Simulation summary

## LaHF (F-43m), at 12 GPa
LDA results
average volume per atom: 13.8 Å³ per atom

## orthorhombic ordered AlP0.8As0.2 (Imm2)
PBE+D3(BJ) results
orientationally averaged effective hole mass (harmonic average): 0.444 m_e

## monoclinic Ni3Cu3Sn2 (Pm)
AM05 results
electronic DOS in a window of about ±0.2 eV centered on the Fermi energy: 0.478 states/eV per atom

## CoCu3Al3 (Imm2)
TPSS results
remark: doubtful: it includes the strain energy of another functional's geometry
E_form: -0.19 eV/atom

## monoclinic ordered Ge0.5Si2.5N4 (Pm), -4.5% biaxial strain in the (001) plane, other dimensions held
GGA-PBE results
calculated band gap Eg: 4.41 eV

## trigonal B2NSb (P3m1), -1% biaxial strain in the (0001) plane
r²SCAN results
average volume per atom: 11.9 Å³ per atom

## trigonal ordered W0.5Mo0.5Te2 (P-3m1)
LDA (VWN) results
calculated band gap Eg: 0.70 eV

## tetragonal CaHfCd6 (P4/mmm), +0.8% uniaxial strain along [100]
GGA-PBEsol results
c lattice constant: 4.500 Å
density ρ: 8.507 g/cc
mean nearest-neighbour distance: 3.031 Å
smallest first-neighbour distance of calcium: 3.098 Å
longest Ca–X distance (X = first-shell neighbor): 3.216 Å
mean transverse strain ε_trans: -0.199 %